First-principles data

Task: estimate the r²SCAN with semicore states result for a Zn atom (bonded to 4 O at 1.89 to 2.09 Å) in underdense amorphous InGaZnO4 of density 4.75 g/cm³ (defect-free, quenched sample 1) (remark: such values missed their lab check; a learned potential made the glass).
Answer: ⁶⁷Zn quadrupole coupling C_Q (eQV_zz/h) 26.4 MHz

Q: What does LAK on r²SCAN geometries give for a Zn atom (bonded to 4 O; 2.74 Å from the defect) at interstitial H (charge -1; as H on metal; nearest metals Zn at 1.6 Å, Zn at 1.7 Å, In at 2.7 Å, Zn at 2.7 Å and In at 2.8 Å) in amorphous indium-zinc oxide (1:3 In:Zn) (remark: such values missed their lab check; a learned potential made the glass; usually not the lowest form at this charge; the sign means little, as η is near 1)?
A: The ⁶⁷Zn quadrupole coupling C_Q (eQV_zz/h) is 27.1 MHz.

Q: What does HSE06 on r²SCAN geometries give for a Zn atom (bonded to 4 O; 3.66 Å from the defect) at an O vacancy (charge 0; the missing O was bonded to 1 Ga and 2 Zn; nearest metals Zn at 1.5 Å, Ga at 1.6 Å, Zn at 1.8 Å, Zn at 3.4 Å and In at 3.6 Å) in amorphous In-Ga-Zn oxide (In:Ga:Zn = 1:1:4) (remark: such values missed their lab check; a learned potential made the glass)?
A: The ⁶⁷Zn quadrupole coupling C_Q (eQV_zz/h) is -12.9 MHz.

Task: estimate the LAK on r²SCAN geometries result for a Zn atom (bonded to 5 O; to 3 O without the defect; 3.79 Å from the defect) at interstitial H (charge +1; as a hydroxyl; nearest metals Zn at 2.4 Å, In at 2.7 Å, In at 2.7 Å, In at 2.7 Å and Ga at 3.4 Å) in amorphous In-Ga-Zn-O (In:Ga:Zn = 3:1:2) (remark: such values missed their lab check; a learned potential made the glass).
Answer: ⁶⁷Zn quadrupole coupling C_Q (eQV_zz/h) -39.0 MHz

Q: What does LAK on r²SCAN geometries give for a Zn atom (bonded to 3 O; to 4 O without the defect; 2.69 Å from the defect) at an O vacancy (charge +2; the missing O was bonded to 1 Ga and 3 Zn; nearest metals Zn at 2.3 Å, Zn at 2.4 Å, Ga at 2.7 Å, Zn at 2.7 Å and Zn at 3.2 Å) in amorphous gallium-zinc oxide (1:5 Ga:Zn) (remark: such values missed their lab check; a learned potential made the glass)?
A: The ⁶⁷Zn quadrupole coupling C_Q (eQV_zz/h) is 52.1 MHz.

Q: What does LAK on r²SCAN geometries give for a Zn atom (bonded to 4 O; 3.44 Å from the defect) at an O vacancy holding one H (charge +1; as H on metal; the missing O was bonded to 4 Zn; nearest metals Zn at 2.0 Å, Zn at 2.1 Å, Zn at 2.2 Å, Zn at 2.6 Å and Zn at 3.6 Å) in amorphous indium-zinc oxide (1:5 In:Zn) (remark: such values missed their lab check; a learned potential made the glass; includes a lasting rearrangement of the glass)?
A: The ⁶⁷Zn quadrupole coupling C_Q (eQV_zz/h) is 48.7 MHz.

Task: estimate the LAK on r²SCAN geometries result for a Zn atom (bonded to 4 O; 3.64 Å from the defect) at an O vacancy holding one H (charge -1; as H on metal; the missing O was bonded to 2 In and 2 Zn; nearest metals In at 1.6 Å, In at 1.9 Å, In at 2.5 Å, Zn at 2.5 Å and Zn at 2.8 Å) in amorphous In-Ga-Zn-O (In:Ga:Zn = 5:1:6) (remark: such values missed their lab check; a learned potential made the glass; it may ionize in a larger cell; metals trap two of the electrons, and in HSE06 such forms are almost never as stable as charge +1; includes a lasting rearrangement of the glass).
Answer: ⁶⁷Zn quadrupole coupling C_Q (eQV_zz/h) 14.4 MHz

Q: What does DFT (r2SCAN) give for a Zn atom (bonded to 5 O at 1.96 to 2.12 Å) in amorphous gallium-zinc oxide (5:1 Ga:Zn) (defect-free, quenched sample 1) (remark: such values missed their lab check; a learned potential made the glass)?
A: The ⁶⁷Zn quadrupole coupling C_Q (eQV_zz/h) is 27.8 MHz and the electric-field-gradient (EFG) asymmetry η is 0.24.

Task: estimate the DFT (r2SCAN) result for a Zn atom (bonded to 4 O; to 3 O without the defect; 3.18 Å from the defect) at an O vacancy (charge 0; the missing O was bonded to 2 Ga and 1 Zn; nearest metals Ga at 1.4 Å, Ga at 1.4 Å, Zn at 2.1 Å, In at 3.1 Å and Zn at 3.2 Å) in amorphous In-Ga-Zn oxide (In:Ga:Zn = 1:1:2) (remark: such values missed their lab check; a learned potential made the glass).
Answer: ⁶⁷Zn quadrupole coupling C_Q (eQV_zz/h) -30.7 MHz and electric-field-gradient (EFG) asymmetry η 0.53

Q: What does HSE06 on r²SCAN geometries give for a Zn atom (bonded to 4 O at 1.84 to 2.33 Å) in amorphous gallium-zinc oxide (1:1 Ga:Zn) (defect-free, quenched sample 2) (remark: such values missed their lab check; a learned potential made the glass)?
A: The ⁶⁷Zn quadrupole coupling C_Q (eQV_zz/h) is -40.6 MHz.

Q: What does LAK on r²SCAN geometries give for a Zn atom (bonded to 4 O and 1 H; to 4 O without the defect; 1.81 Å from the defect) at interstitial H (charge -1; as H on metal; nearest metals Ga at 1.7 Å, Zn at 1.8 Å, Zn at 2.7 Å, Ga at 3.0 Å and Ga at 3.1 Å) in amorphous In-Ga-Zn-O (In:Ga:Zn = 2:2:1) (remark: such values missed their lab check; a learned potential made the glass; usually not the lowest form at this charge)?
A: The ⁶⁷Zn quadrupole coupling C_Q (eQV_zz/h) is 10.8 MHz.

Q: What does r²SCAN with semicore states give for a Zn atom (bonded to 5 O at 1.90 to 2.30 Å) in amorphous In-Ga-Zn-O (In:Ga:Zn = 1:2:1) (defect-free, quenched sample 2) (remark: such values missed their lab check; a learned potential made the glass)?
A: The ⁶⁷Zn quadrupole coupling C_Q (eQV_zz/h) is -28.6 MHz.